Calculated properties

- unsupported 6-cation-layer slab model of the rutile (P42/mnm) SnO2 (110) surface, 2×1 cell, bare, 2 Ga and 1 V_O per 43 Å² cell with Ga substituted for Sn, dopants in the outermost cation layer: r2SCAN on r2SCAN+rVV10 geometries (remark: not checked against measurements) solution energy (taking up β-Ga2O3 and giving off rutile SnO2) 0.279 eV per Ga, doping-induced change in the vacuum level difference (dopant-side surface minus opposite surface) 0.09 eV
- NiAl (space group Pm-3m, #221), chlorine substituting for nickel, isostructural with CsCl, 108 atomic sites per supercell: DFT (r2SCAN) Cl Bader charge -1.18 e, d_min(Cl-Al) 2.59 Å, offset Δr(Cl) from the lattice site 0.00 Å, Cl coordination number (CN) 8, V_rel 10.5 Å3, hydrostatic component of the elastic dipole, Tr(P)/3 11.6 eV
- Si2H6 adsorbed on Si-terminated Mo3Si(110) precovered with 14.8 F per nm², 1.35 nm² cell: rev-vdW-DF2 (remark: the surface itself rearranges; the layer rearranges into a lower form than its reference; it may split as it lands; may include a further rebuilding of the surface) net Bader charge of the adsorbate 0.04 e, adsorption-induced work function shift Δφ -0.04 eV, highest-frequency harmonic mode of the adsorbate 2167 cm-1
- Ti adatom on V(110): transition-state theory on PBEsol (remark: the same calculation in r2SCAN+rVV10 missed its lab check on barriers) jump rate per path in the next-easiest direction after the easiest at 25 °C 1.4e+10 s⁻¹, jump rate per path in the next-easiest direction after the easiest at 100 °C 4.2e+10 s⁻¹, jump rate per path in the next-easiest direction after the easiest at 250 °C 1.5e+11 s⁻¹
- a single Na adatom on bare MgO(100): DFT (PBEsol) (remark: the same calculation in r2SCAN+rVV10 missed its lab check on barriers) activation energy for adatom hopping along the easiest direction 0.139 eV
- Zn(C2H5)2 on Rh(111) with 15.9 preadsorbed Zn atoms per nm², periodic surface cell of 1.01 square nanometres: r2SCAN+rVV10//rev-vdW-DF2 (remark: the same calculation in rev-vdW-DF2 missed its lab check on clean surfaces; the slab's lower magnetic state isn't used) ΔE_ads (negative for stable adsorption) -0.71 eV
- cubic BAs (space group F-43m, #216), chlorine substituting for arsenic, defect charge of +2: DFT (r2SCAN) (remark: rough, as an atom is too loosely held to be harmonic) smallest eigenvalue of the on-site force-constant matrix of Cl 3.5 eV/Å², on-site IFC of Cl (intermediate axis) 4.1 eV/Å², on-site spring constant k_max of chlorine in the direction of greatest stiffness 4.3 eV/Å²
- gaseous Rh(acac)(chd), name: (acetylacetonato)(1,3-cyclohexadiene)rhodium: G0W0@ωB97X-D3(BJ)//ωB97X-D3(BJ) (remark: not checked against measurements) binding energy of occupied level 1 counted down from the HOMO, degenerate levels counted once 7.5 eV, binding energy of occupied level 2 counted down from the HOMO, degenerate levels counted once 8.0 eV, binding energy of occupied level 3 counted down from the HOMO, degenerate levels counted once 8.0 eV, binding energy of occupied level 4 counted down from the HOMO, degenerate levels counted once 8.0 eV, binding energy of occupied level 5 counted down from the HOMO, degenerate levels counted once 8.8 eV, binding energy of occupied level 6 counted down from the HOMO, degenerate levels counted once 8.9 eV
- extra La atom in amorphous SiOₓ with x = 1.75, charge state +2, E_F at midgap, averaged over the lowest-energy site of each cell: HSE06 on r2SCAN geometries (remark: not checked against measurements; the glass is a bond-switching model) insertion energy relative to an isolated La atom -3.06 eV
- single Co adatom on a coherently strained Nb bilayer on a substrate of Mo(110): transition-state theory on r2SCAN+rVV10 (remark: not checked against measurements; functionals disagree on its spin; the added element's arrangement is assumed) rate constant k_hop(25 °C) per path, easiest direction 6.6e+07 s⁻¹, rate constant k_hop(100 °C) per path, easiest direction 4.9e+08 s⁻¹, rate constant k_hop(250 °C) per path, easiest direction 4.8e+09 s⁻¹, rate constant k_hop(400 °C) per path, easiest direction 1.7e+10 s⁻¹
- the reaction HCOOH* → CHOH* + O* on Ru(0001) precovered with 1.3 cod per nm², 1.59 nm² cell, cod: 1,5-cyclooctadiene: harmonic transition-state theory on r2SCAN+rVV10//rev-vdW-DF2 (remark: the same calculation in rev-vdW-DF2 missed its lab check on clean surfaces' barriers; any barrier to entering the layer is left out) log10 γ (reaction probability per gas-phase collision with the surface, no blocking by the layer, 300 °C) -2.3
- ordered Sc0.125Al0.875N (space group Cm, #8), lead substituting for aluminum, ordered compound, not a random alloy, Wyckoff site 2a, 4 × N at d_avg = 1.91 Å: DD-RSH-CAM (remark: this method missed its lab check) upper limit of the stable charge-state range 1 e
- zinc-blende GaP, interstitial germanium atom, ground-state configuration along the migration path: DFT (PBEsol) (remark: a rival form or path lies close; not checked against measurements) diagonal component of the isotropic elastic dipole tensor, P_11 = P_22 = P_33 (charge state +2, E_F at VBM, positive for lattice expansion) 13.3 eV
- the gas-phase ligand exchange TaCl5 + GeH4 → TaHCl4 + GeH3Cl: ωB97M-V//ωB97X-D3(BJ) (remark: not checked against measurements) ΔH of reaction at 298 K 50.8 kJ/mol, reaction Gibbs energy Δ_rG at 100 °C and 1 bar 39.7 kJ/mol, reaction Gibbs energy Δ_rG at 200 °C and 1 bar 36.6 kJ/mol, reaction Gibbs energy Δ_rG at 300 °C and 1 bar 33.4 kJ/mol, reaction Gibbs energy Δ_rG at 400 °C and 1 bar 30.2 kJ/mol
- bare TiN(100), C atom (bonded to 3 H and N; one of 4 alike) of intact adsorbed Hf(NEtMe)4, coverage 0.56 per nm²: PBEsol ΔSCF on r2SCAN+rVV10 geometries (remark: its lab check passed, but had no case like this; the hole is probably overscreened in this small cell) E_B(C 1s) (E_F = 0, calibrated to one experimental line) 286.36 eV
- corundum (Al2O3), tantalum substituting for aluminum, charge 0, spin 1, about C3 symmetry, nucleus: O with 4 Al at 1.86 to 2.00 Å, 3.22 Å from the atom with the most spin, mean of 3 alike: r2SCAN on HSE06 geometries (remark: in a test radical the isotropic part was over 25% off the all-electron value) ¹⁷O A_iso -1.58 MHz, anisotropic part b of the ¹⁷O hyperfine interaction (A∥ = a_iso + 2b) -0.60 MHz
- clean rutile TiO2(110), ordered monolayer of the carboxylic acid C9H18O2 (R-COOH → RCOO* + H*, R = octyl, H* on a surface anion), coverage 3.49 molecules nm⁻², 2 per surface cell: BEEF-vdW on rev-vdW-DF2 geometries (remark: not checked against measurements; sensitive to the slab's thickness) per-molecule reaction energy ΔE_r (from the uncoated surface and gaseous reactant, ΔE_r < 0 favorable) -1.70 eV
- OH-terminated amorphous Ta2O5 (4.7 OH nm⁻²), adsorbed product of the step O-H* + Ta(NMe2)5 → O-Ta(NMe2)4* + HNMe2, adsorbate coverage of 0.79 per nm²: r2SCAN on r2SCAN+rVV10 geometries (remark: one small patch, and a learned potential made the glass; the surface is metastable, as it has a lower form; the product may have lower forms) adsorbate-induced vacuum level shift relative to the adsorbate-free surface -0.26 eV
- amorphous oxide of Ga and Zn in the atomic ratio 1:2, O atom (bonded to 1 Ga and 3 Zn; 3.77 Å from the defect) at interstitial H (charge +1; as a hydroxyl; nearest metals Zn at 2.5 Å, Ga at 2.5 Å, Zn at 2.6 Å, Zn at 2.9 Å and Zn at 3.1 Å): LAK on r2SCAN geometries (remark: such values missed their lab check; a learned potential made the glass) nuclear quadrupole coupling constant C_Q of ¹⁷O -2.22 MHz
- added sulfur atom in amorphous Ta4N5, single cell, transition state limiting the easiest percolating path, nearest neighbors N 1.60 Å and Ta 2.45, 2.47, 2.66, 2.92, 3.12 Å, ZPE not included: RPBE on rescaled r2SCAN geometries (remark: not checked against measurements; for H in metallic glasses such barriers are mostly above the measured ones; a learned potential made the glass) permeability activation energy E_Φ per atom referenced to ³S2(g) 2.88 eV
- w-AlN, palladium substituting for aluminum, charge -2, spin 1/2, about Cs symmetry, nucleus: Al with 4 N at 1.82 to 1.92 Å, 3.09 Å from the atom with the most spin: hybrid DFT (HSE06) (remark: the isotropic part lacks core polarization) smallest-magnitude principal component of A(²⁷Al) -4.13 MHz, intermediate-magnitude principal value of the ²⁷Al hyperfine tensor -5.32 MHz, largest-magnitude principal component of A(²⁷Al) -6.11 MHz
- amorphous In-Ga-Zn oxide (In:Ga:Zn = 2:1:3), O atom (bonded to 4 Zn; 3.03 Å from the defect) at interstitial H (charge +1; as a hydroxyl; nearest metals Ga at 2.4 Å, In at 2.5 Å, Zn at 2.6 Å, Zn at 2.7 Å and In at 3.2 Å): DFT (r2SCAN) (remark: not checked against measurements; a learned potential made the glass; includes a lasting rearrangement of the glass; without the cell's charged background, about 0.2 eV higher per unit of positive charge; with the core hole its sign may differ) ΔE_B(O 1s, initial state) with respect to the pristine-film O average 0.17 eV, O 1s BE shift (initial state only, same atom, defective minus pristine) 0.22 eV
- bilayer of GaSe-type Ga2SSe (S-Ga-Ga-Se from the bottom) on SnS2 midway between AbC AccA and AbC BaaB stacking, registry given bottom first, anions in caps, strained to a shared lattice constant a: HSE06-D3(BJ) on r2SCAN+rVV10 geometries (remark: not checked against measurements; sensitive to the layer spacing, which this method didn't relax) energy relative to AbC AccA stacking 21.83 meV per unit cell
- polar orthorhombic (Pca21) Hf0.5Zr0.5O2 with Si on 3.12% of the cation sites and Ce on 3.12% of the cation sites, stress-free, one quasi-random Hf15Zr15SiCeO64 cell, uniform polarization reversal with oxygen crossing the cation planes, through Pbcm: HSE06 on r2SCAN+rVV10 geometries (remark: not checked against measurements) polarization switching barrier 189.7 meV per formula unit
- H-passivated Si(110) (one H per top-layer Si), one impact of a neutral 25 eV Ar atom, normal incidence aimed 1.30 Å from H and 1.31 Å from Si, the first 1.2 Å above the top and the second at the top, slab at 0 K: r2SCAN molecular dynamics (remark: not checked against measurements; one trajectory, not a mean) kinetic energy of the reflected argon atom 1.97 eV, energy ratio E_1/E_0 of the scattered Ar projectile 7.9 %, polar exit angle θ_f of scattered Ar, measured from the normal 19 deg, θ_scat of reflected Ar (measured from the incident direction) 161 deg
- gas-phase oxidative addition Rh(EtCp)(CO) + SiH2Cl2 → Rh(SiH2Cl)(EtCp)Cl(CO): PBE0-D3(BJ)//ωB97X-D3(BJ) (remark: the same calculation in ωB97M-V missed its lab check on transition metals' reaction enthalpies) ΔH of reaction at 298 K -157.4 kJ/mol
- ordered AlSb0.125As0.875 (space group F-43m, #216), interstitial manganese atom, ordered alloy: hybrid DFT (HSE06) nearest-neighbour distance d_NN of Mn (neighbour: As), charge +2 2.53 Å, nearest-neighbour distance d_NN of Mn (neighbour: As), charge +1 2.52 Å
- surface reaction CH2C(C)CH2_ads → CH2CC_ads + CH2_ads on Ni2Al3(10-11), Al termination: optB88-vdW//rev-vdW-DF2 (remark: not checked against measurements) reaction energy relative to isolated adsorbed species, without coadsorbate interactions 0.19 eV
- interstitial H in amorphous In-Hf-Zn oxide (In:Hf:Zn = 3:1:2), mean over 3 sites with 2 Zn around the site: hybrid DFT (HSE06) (remark: a learned potential made the glass; not checked against measurements; in r2SCAN it would probably ionise first at some sites) lowest activation energy for one-step transfer of H from metal to oxygen forming OH, charge -1 1.59 eV
- gas-phase dissociative ionization e⁻ + SbMe2(NEtMe) → SbMe2⁺ + NEtMe + 2 e⁻: B2GP-PLYP-D3(BJ)//ωB97X-D3(BJ) (remark: not checked against measurements) 0 K thermochemical threshold energy 9.70 eV
- Se_N at an interfacial N dangling bond with Si2Ga back-bonds in Si3N4 on the polar faces of Al0.25Ga0.75N, 1.3 Å inside a-Si3N4, from interface 1, the metal face (0001) of Al0.25Ga0.75N against Si3N4: HISS (remark: one site in one model; shallow levels aren't counted; the defect moves or rebonds away from this site) equilibrium trap charge state with the Fermi level at E_v of Al0.25Ga0.75N 2 e, charge state with the lowest formation energy for E_F at the CBM of Al0.25Ga0.75N 0.00 e
- gas-phase oxidative addition Pt(CH3)2(cod) + Cl2 → Pt(CH3)2(cod)Cl2, cod: 1,5-cyclooctadiene: r2SCAN-D4//ωB97X-D3(BJ) (remark: the same calculation in ωB97M-V missed its lab check on transition metals' reaction enthalpies; a species has a lower, rearranged form; a species has a lower isomer) ΔH of reaction at 298 K -176.4 kJ/mol